According to vdW-DF-cx, As2 Ba1 Cr1 Ni1 (space group I-4m2) (at 12 GPa) has a net magnetization of 0.37 μ_B/atom.